DFT results

| Crystal | Case | Method | Remark | Result |
|---|---|---|---|---|
| GaN (space group P63mc) with 1.39% Te occupancy of the N sites (6.1×10²⁰ Te atoms per cm³) | neutral dopants in a periodic supercell, undoped r2SCAN lattice parameters, without SOC | TASK on r2SCAN geometries | not checked against measurements | energy shift upon doping of the lowest component of the split valence band maximum -0.165 eV; SW of the lowest VBM sublevel 12 %; shift of the second-lowest VBM sublevel (doped − undoped) 0.065 eV; spectral weight of the second-lowest VBM-derived level 81 % |
| 4H polytype of SiC (P6₃mc) in which boron occupies 1.56% of the carbon sites (7.6×10²⁰ dopants per cm³) | neutral dopant in a periodic supercell, quasi-cubic site with 4 Si neighbors, undoped r2SCAN lattice parameters, 3m site symmetry, without SOC | LAK on r2SCAN geometries | not checked against measurements; another form is close in energy, and other methods may prefer it; its carriers are neither clearly free nor bound; the valence band edge is ill-defined | energy shift on doping of the lowest component of the split valence band maximum in the minority-spin channel -0.202 eV; minority-spin spectral weight of the lowest VBM sublevel 43 %; shift of the second-lowest minority-spin VBM-derived level upon doping 0.287 eV; share of the valence-band-edge spectral weight in its second-lowest split component (minority spin) 56 % |
| ZnO (space group P63mc) with 1.39% Si occupancy of the Zn sites (5.9×10²⁰ Si atoms per cm³) | neutral dopants in a periodic supercell, undoped r2SCAN lattice parameters, without SOC | DFT-r2SCAN | not checked against measurements | energy shift upon doping of the lowest component of the split valence band maximum -0.309 eV; SW of the lowest VBM sublevel 17 %; shift of the second-lowest VBM sublevel (doped − undoped) 0.055 eV; spectral weight of the second-lowest VBM-derived level 73 % |
| Si (Fd-3m) with Tl on 1.56% of the Si sites (7.7×10²⁰ cm⁻³) | periodic array of neutral dopants, at the undoped r2SCAN lattice, no spin-orbit coupling | LAK on r2SCAN geometries | not checked against measurements | energy shift upon doping of the lowest component of the split valence band maximum -0.562 eV; SW of the lowest VBM sublevel 23 %; shift of the second-lowest VBM sublevel (doped − undoped) 0.276 eV; spectral weight of the second-lowest VBM-derived level 74 % |
| In₂O₃ (cubic, Ia-3) with 6.25% Si occupancy of the In sublattice (1.9×10²¹ cm⁻³) | neutral dopant in a periodic supercell, site coordinated by 6 O, undoped r2SCAN lattice parameters, site symmetry -3, without SOC | HSE06 on r2SCAN geometries | not checked against measurements; another form is close in energy, and other methods may prefer it | energy shift upon doping of the lowest component of the split valence band maximum -0.292 eV; SW of the lowest VBM sublevel 10 %; shift of the second-lowest VBM sublevel (doped − undoped) -0.094 eV; spectral weight of the second-lowest VBM-derived level 12 %; shift on doping of the third-lowest level into which the valence band edge splits 0.060 eV; spectral weight of the third-lowest level into which the valence band edge splits 31 % |
| β-Ga₂O₃:Br (C2/m) with [Br] = 3.2×10²¹ cm⁻³ (5.56% of the O sites) | periodic array of neutral dopants, site beside 3 Ga (1 of them tetrahedral), at the undoped r2SCAN lattice, no spin-orbit coupling | TASK on r2SCAN geometries | not checked against measurements; forms that distort the whole host were lower | energy shift upon doping of the lowest component of the split valence band maximum -0.382 eV; SW of the lowest VBM sublevel 14 %; shift of the second-lowest VBM sublevel (doped − undoped) -0.336 eV; spectral weight of the second-lowest VBM-derived level 10 %; shift on doping of the third-lowest level into which the valence band edge splits 0.285 eV; spectral weight of the third-lowest level into which the valence band edge splits 62 % |
| 4H-SiC (space group P6₃mc) in which Bi replaces 2.08% of the C atoms (1.0×10²¹ cm⁻³) | charge-neutral periodic doping, hexagonal site bonded to 4 silicon atoms, cell fixed to the undoped r2SCAN lattice, dopant site symmetry 3m, no spin-orbit interaction | LAK on r2SCAN geometries | not checked against measurements; another form is close in energy, and other methods may prefer it; its carriers are neither clearly free nor bound; the valence band edge is ill-defined | energy shift upon doping of the lowest component of the split valence band maximum -0.287 eV; SW of the lowest VBM sublevel 52 %; shift of the second-lowest VBM sublevel (doped − undoped) 0.475 eV; spectral weight of the second-lowest VBM-derived level 41 % |
| 3C-SiC (F-43m) with Ge on 6.25% of the C sites (3.0×10²¹ cm⁻³) | periodic array of neutral dopants, at the undoped r2SCAN lattice, no spin-orbit coupling | HSE06 on r2SCAN geometries | not checked against measurements | energy shift upon doping of the lowest component of the split valence band maximum -0.691 eV; SW of the lowest VBM sublevel 41 %; shift of the second-lowest VBM sublevel (doped − undoped) 0.694 eV; spectral weight of the second-lowest VBM-derived level 55 % |
| bulk InP (F-43m) in which Ge substitutes for 6.25% of the P (N_Ge = 1.2×10²¹ cm⁻³) | periodic impurity array (q = 0), undoped r2SCAN+rVV10 latt. params., w/o SOC | TASK on r2SCAN geometries | not checked against measurements | energy shift upon doping of the lowest component of the split valence band maximum -0.610 eV; SW of the lowest VBM sublevel 15 %; shift of the second-lowest VBM sublevel (doped − undoped) 0.301 eV; spectral weight of the second-lowest VBM-derived level 84 % |
| 3C-SiC (F-43m) with B on 0.926% of the C sites (4.5×10²⁰ cm⁻³) | periodic array of neutral dopants, at the undoped r2SCAN lattice, no spin-orbit coupling | DFT-r2SCAN | not checked against measurements; its carriers are neither clearly free nor bound; the valence band edge is ill-defined | energy shift on doping of the lowest component of the split valence band maximum in the minority-spin channel -0.130 eV; minority-spin spectral weight of the lowest VBM sublevel 48 %; shift of the second-lowest minority-spin VBM-derived level upon doping 0.216 eV; share of the valence-band-edge spectral weight in its second-lowest split component (minority spin) 50 % |
| Ia-3 In₂O₃ with 9.5×10²⁰ Ta atoms/cm³ occupying 3.12% of the In positions | neutral dopant in a periodic supercell, site coordinated by 6 O, undoped r2SCAN lattice parameters, site symmetry 2, without SOC | LAK on r2SCAN geometries | not checked against measurements; another form is close in energy, and other methods may prefer it | energy shift upon doping of the lowest component of the split valence band maximum -0.290 eV; SW of the lowest VBM sublevel 8 %; shift of the second-lowest VBM sublevel (doped − undoped) -0.058 eV; spectral weight of the second-lowest VBM-derived level 82 % |
| In₂O₃ (cubic, Ia-3) with 6.25% La occupancy of the In sublattice (1.9×10²¹ cm⁻³) | neutral dopant in a periodic supercell, site coordinated by 6 O, undoped r2SCAN lattice parameters, site symmetry 2, without SOC | DFT-r2SCAN | not checked against measurements; another form is close in energy, and other methods may prefer it | energy shift upon doping of the lowest component of the split valence band maximum -0.142 eV; SW of the lowest VBM sublevel 19 %; shift of the second-lowest VBM sublevel (doped − undoped) -0.058 eV; spectral weight of the second-lowest VBM-derived level 36 %; shift on doping of the third-lowest level into which the valence band edge splits 0.009 eV; spectral weight of the third-lowest level into which the valence band edge splits 38 % |
| ZnO (space group P63mc) with 1.39% Sn occupancy of the Zn sites (5.9×10²⁰ Sn atoms per cm³) | neutral dopants in a periodic supercell, undoped r2SCAN lattice parameters, without SOC | LAK on r2SCAN geometries | not checked against measurements; its carriers are neither clearly free nor bound | energy shift upon doping of the lowest component of the split valence band maximum -0.250 eV; SW of the lowest VBM sublevel 7 %; shift of the second-lowest VBM sublevel (doped − undoped) 0.004 eV; spectral weight of the second-lowest VBM-derived level 89 % |
| GaAs (F-43m) at a substitutional Ge doping level of 8.1×10²⁰ cm⁻³ (As-site dopant fraction x = 3.7%) | neutral dopants in a periodic supercell, undoped r2SCAN lattice parameters, without SOC | LAK on r2SCAN geometries | not checked against measurements | energy shift upon doping of the lowest component of the split valence band maximum -0.526 eV; SW of the lowest VBM sublevel 10 %; shift of the second-lowest VBM sublevel (doped − undoped) 0.172 eV; spectral weight of the second-lowest VBM-derived level 89 % |
| β-Ga2O3 (C2/m) with H on 2.78% of the O sites (1.6×10²¹ cm⁻³) | periodic array of neutral dopants, site beside 3 Ga (1 of them tetrahedral), at the undoped r2SCAN lattice, site symmetry m, no spin-orbit coupling | DFT-r2SCAN | not checked against measurements; another form is close in energy, and other methods may prefer it | energy shift upon doping of the lowest component of the split valence band maximum -0.074 eV; SW of the lowest VBM sublevel 29 %; shift of the second-lowest VBM sublevel (doped − undoped) -0.028 eV; spectral weight of the second-lowest VBM-derived level 56 % |
| β-Ga₂O₃:B (C2/m) with [B] = 1.6×10²¹ cm⁻³ (4.17% of the Ga sites) | dopants: neutral and periodic, site neighbors: 4 O, lattice: undoped r2SCAN, site symmetry: m, SOC: off | HSE06 on r2SCAN geometries | not checked against measurements; another form is close in energy, and other methods may prefer it | energy shift upon doping of the lowest component of the split valence band maximum 0.051 eV; SW of the lowest VBM sublevel 65 %; shift of the second-lowest VBM sublevel (doped − undoped) 0.203 eV; spectral weight of the second-lowest VBM-derived level 8 % |
| GaN (P63mc) with Si on 2.78% of the N sites (1.2×10²¹ cm⁻³) | periodic array of neutral dopants, at the undoped r2SCAN lattice, no spin-orbit coupling | TASK on r2SCAN geometries | not checked against measurements; the valence band edge is ill-defined | doping-induced shift of the lowest level of the split valence band edge (majority spin) -0.141 eV; spectral weight w of the lowest-lying sublevel of the majority-spin valence-band edge 73 %; dopant-induced shift ΔE of the second-lowest sublevel of the majority-spin valence-band edge 1.010 eV; share of the valence-band-edge spectral weight in its second-lowest split component (majority spin) 20 % |
| InP (F-43m) with Ge on 3.12% of the P sites (6.1×10²⁰ cm⁻³) | periodic array of neutral dopants, at the undoped r2SCAN+rVV10 lattice, no spin-orbit coupling | HSE06 on r2SCAN geometries | not checked against measurements | energy shift upon doping of the lowest component of the split valence band maximum -0.494 eV; SW of the lowest VBM sublevel 15 %; shift of the second-lowest VBM sublevel (doped − undoped) 0.201 eV; spectral weight of the second-lowest VBM-derived level 84 % |
| 4H-SiC (space group P6₃mc) in which N replaces 6.25% of the Si atoms (3.0×10²¹ cm⁻³) | dopants: neutral and periodic, site: quasi-cubic, neighbors: 4 C, lattice: undoped r2SCAN, site symmetry: m, SOC: off | DFT-r2SCAN | not checked against measurements; another form is close in energy, and other methods may prefer it; the valence band edge is ill-defined | energy shift on doping of the lowest component of the split valence band maximum in the minority-spin channel -0.330 eV; minority-spin spectral weight of the lowest VBM sublevel 13 %; shift of the second-lowest minority-spin VBM-derived level upon doping -0.159 eV; share of the valence-band-edge spectral weight in its second-lowest split component (minority spin) 10 %; shift on doping of the third-lowest level into which the valence band edge splits (minority spin) 0.003 eV; spectral weight of the third-lowest level into which the valence band edge splits (minority spin) 46 % |
| β-Ga2O3 (C2/m) with S on 2.78% of the O sites (1.6×10²¹ cm⁻³) | periodic array of neutral dopants, site beside 3 Ga (1 of them tetrahedral), at the undoped r2SCAN lattice, no spin-orbit coupling | DFT-r2SCAN | not checked against measurements; the valence band edge is ill-defined | energy shift upon doping of the lowest component of the split valence band maximum -0.153 eV; SW of the lowest VBM sublevel 55 %; shift of the second-lowest VBM sublevel (doped − undoped) 0.148 eV; spectral weight of the second-lowest VBM-derived level 8 %; shift on doping of the third-lowest level into which the valence band edge splits 0.465 eV; spectral weight of the third-lowest level into which the valence band edge splits 27 % |